First-principles data

We ran optB88-vdW on rev-vdW-DF2 geometries on an ordered monolayer of the phosphonic acid C6H7O3P (R-PO(OH)2 → RPO3H* + ½ H2, R = phenyl) on uncoated beta-Mo2N(001) (molecular coverage 3.69 nm⁻², 2 per periodic cell) (remark: not checked against measurements; r2SCAN+rVV10's magnetism here may be an artefact; the uncoated surface has a lower, rebuilt form; protons moved, so the layer isn't quite the equation's product) and found that its reaction energy per molecule (from the uncoated surface and the gas, negative if favourable) is -3.85 eV. When an ordered monolayer of the carboxylic acid C9H18O2 (R-COOH → RCOO* + ½ H2, R = octyl) on clean (100) facet of ZrN (molecular coverage 4.77 nm⁻², 1 per periodic cell) is calculated with optB88-vdW on rev-vdW-DF2 geometries (remark: not checked against measurements), the reaction energy per molecule (from the uncoated surface and the gas, negative if favourable) is -3.98 eV. When an ordered monolayer of the phosphonic acid C2H7O3P (R-PO(OH)2 → RPO3H* + H*, R = ethyl, H* on a surface anion) on bare rutile SnO2(110) (3.11 molecules per nm², 2 per cell) is calculated with rev-vdW-DF2 (remark: not checked against measurements; sensitive to the slab's thickness; a proton has passed between the heads, so the equation gives their average form), the reaction energy per molecule (from the uncoated surface and the gas, negative if favourable) is -3.36 eV and the reaction energy per area (from the uncoated surface and the gas, negative if favourable) is -10.4 eV/nm². When an ordered monolayer of the phosphonic acid C8H19O3P (R-PO(OH)2 → RPO3H* + ½ H2, R = octyl) on clean Pd(111) (molecular coverage 3.81 nm⁻², 1 per periodic cell) is calculated with rev-vdW-DF2 (remark: not checked against measurements; r2SCAN+rVV10's magnetism here may be an artefact; without spin, though the layer may be magnetic), the reaction energy per molecule (from the uncoated surface and the gas, negative if favourable) is -1.63 eV and the reaction energy per area (from the uncoated surface and the gas, negative if favourable) is -6.2 eV/nm².